formula  space group  system  theory  result  measured
CeNiPd4As3  Cmcm  -  DFT-r2SCAN  ρ 9.01 g cm⁻³; cohesive energy 4.37 eV per atom; DOS(EF) 0.55 per eV per atom  -
Tl3B2Cl9  P-1  -  r²SCAN+rVV10  ρ 4.23 g cm⁻³; formation energy ΔEcp relative to the most competing phases 52 meV atom⁻¹; cohesive energy 3.41 eV per atom  -
ordered GeTe0.5Se0.25S0.25  R3m  -  DFT-PBE  ρ 5.40 g cm⁻³; formation energy ΔEcp relative to the most competing phases 33 meV atom⁻¹; cohesive energy 3.32 eV per atom  -
BiMnSe2Cl  C2/m  -  r²SCAN+rVV10  ρ 6.13 g cm⁻³; formation energy ΔEcp relative to the most competing phases 15 meV atom⁻¹; cohesive energy 3.44 eV per atom  -
monoclinic AlNbO4  C2/m  -  DFT-r2SCAN  ρ 4.33 g cm⁻³; formation energy ΔEcp relative to the most competing phases -27 meV atom⁻¹; cohesive energy 6.66 eV per atom  -
Rb2K2Lu4Nb2O13  C2/c  -  DFT-r2SCAN  ρ 6.41 g cm⁻³; cohesive energy 6.10 eV per atom  -
MnP-type MoAs  Pnma  -  r²SCAN+rVV10  ρ 8.80 g cm⁻³; formation energy ΔEcp relative to the most competing phases 36 meV atom⁻¹; cohesive energy 4.82 eV per atom; DOS(EF) 0.50 per eV per atom  -
ThPb  Pnma  -  DFT-r2SCAN  ρ 11.47 g cm⁻³; formation energy ΔEcp relative to the most competing phases 55 meV atom⁻¹; cohesive energy 4.81 eV per atom; DOS(EF) 0.39 per eV per atom  ThPb (tetragonal, related to α-ThSi2, I41/amd): density 12.51 g/cm³ (X-ray density, X-ray powder diffraction)
BaThTi2O6  P2/c  -  r²SCAN+U  ρ 7.21 g cm⁻³  -
CoAs  P63/mmc  -  DFT-r2SCAN  ρ 8.21 g cm⁻³; formation energy ΔEcp relative to the most competing phases 43 meV atom⁻¹; cohesive energy 3.96 eV per atom; DOS(EF) 0.49 per eV per atom  CoAs (Pnma): density 8.22 g/cm³ (300 K)
ordered AuI0.25Cl1.75  P1  -  DFT-r2SCAN  ρ 5.19 g cm⁻³; formation energy ΔEcp relative to the most competing phases 10 meV atom⁻¹; cohesive energy 2.35 eV per atom  -
Zr3Ir5B2  P4/mbm  -  DFT-PBE  ρ 14.08 g cm⁻³; formation energy ΔEcp relative to the most competing phases 102 meV atom⁻¹; cohesive energy 7.55 eV per atom; DOS(EF) 0.41 per eV per atom  -
pyrite-type MgTe2  -  -  DFT-r2SCAN  ρ 5.22 g cm⁻³; formation energy ΔEcp relative to the most competing phases -6 meV atom⁻¹; cohesive energy 2.80 eV per atom  -
PH3  R3m  -  r²SCAN+D4  ρ 0.89 g cm⁻³; formation energy ΔEcp relative to the most competing phases 15 meV atom⁻¹  PH3 (phase not stated): density 0.896 g/cm³ (138 K, X-ray density, X-ray diffraction)
Ba2Ir4B  F-43m  spin-unpolarized  DFT-r2SCAN  ρ 12.10 g cm⁻³; cohesive energy 5.79 eV per atom; DOS(EF) 0.61 per eV per atom  -
NaGeOsO6  P312  -  DFT-r2SCAN  ρ 5.62 g cm⁻³; formation energy ΔEcp relative to the most competing phases 106 meV atom⁻¹; cohesive energy 4.75 eV per atom  -
Ag3AsS4  Pmn21  -  DFT-PBE  ρ 4.71 g cm⁻³; formation energy ΔEcp relative to the most competing phases 7 meV atom⁻¹; cohesive energy 2.94 eV per atom  -
ScSiB  P63/mmc  spin-unpolarized  DFT-r2SCAN  ρ 3.55 g cm⁻³; cohesive energy 5.64 eV per atom; DOS(EF) 0.20 per eV per atom  -
KAuC2  P4/mmm  -  DFT-r2SCAN  ρ 4.60 g cm⁻³; cohesive energy 4.75 eV per atom  -
ThOs2B2  Fddd  -  DFT-r2SCAN  ρ 13.89 g cm⁻³; formation energy ΔEcp relative to the most competing phases -100 meV atom⁻¹; cohesive energy 7.49 eV per atom; DOS(EF) 0.27 per eV per atom  -
Pd5SnSi  P4/mmm  -  DFT-r2SCAN  ρ 10.29 g cm⁻³; formation energy ΔEcp relative to the most competing phases -33 meV atom⁻¹; cohesive energy 4.67 eV per atom; DOS(EF) 0.15 per eV per atom  -
GdScO3  Pnma  -  DFT-PBE  ρ 6.52 g cm⁻³; formation energy ΔEcp relative to the most competing phases 16 meV atom⁻¹; cohesive energy 6.93 eV per atom  density 6.638 g/cm³ (perovskite, from unit-cell volume)
Eu2IBrF2  Pmma  -  r²SCAN+rVV10  ρ 6.40 g cm⁻³; formation energy ΔEcp relative to the most competing phases 17 meV atom⁻¹; cohesive energy 4.76 eV per atom  -
Ti5Sn3C  P63/mcm  -  DFT-r2SCAN  ρ 6.61 g cm⁻³; formation energy ΔEcp relative to the most competing phases 9 meV atom⁻¹; cohesive energy 5.10 eV per atom; DOS(EF) 0.73 per eV per atom  -
Rb2LiYBr6 elpasolite  Fm-3m  -  DFT-r2SCAN  ρ 3.76 g cm⁻³; formation energy ΔEcp relative to the most competing phases 4 meV atom⁻¹; cohesive energy 3.56 eV per atom  Rb2LiYBr6 (phase not stated): density 3.8 g/cm³ (Ce-doped)
V2InN  P63/mmc  -  DFT-r2SCAN  ρ 7.03 g cm⁻³; formation energy ΔEcp relative to the most competing phases 88 meV atom⁻¹; cohesive energy 4.86 eV per atom; DOS(EF) 0.25 per eV per atom  -
γ-VH2  -  spin-unpolarized  DFT-r2SCAN  ρ 4.79 g cm⁻³; cohesive energy 3.35 eV per atom; DOS(EF) 0.44 per eV per atom  VH2 (Fm-3m): density 4.51 g/cm³, cohesive energy 3.42 eV per atom
SiHF3  Cmc21  -  r²SCAN+rVV10  ρ 2.13 g cm⁻³; formation energy ΔEcp relative to the most competing phases 4 meV atom⁻¹; cohesive energy 4.51 eV per atom  -
TlNbF6  R-3m  -  DFT-r2SCAN  ρ 5.06 g cm⁻³; formation energy ΔEcp relative to the most competing phases -40 meV atom⁻¹; cohesive energy 4.82 eV per atom  -
Sb2(NH3)NHCl12  P1  -  r²SCAN+D3  ρ 2.57 g cm⁻³  -
LaAuTe  Pnma  -  DFT-PBE  ρ 8.71 g cm⁻³; formation energy ΔEcp relative to the most competing phases 37 meV atom⁻¹; cohesive energy 4.39 eV per atom  -
Ca2Cl3F  P42/mcm  -  r²SCAN+rVV10  ρ 2.61 g cm⁻³; formation energy ΔEcp relative to the most competing phases 182 meV atom⁻¹; cohesive energy 4.56 eV per atom  -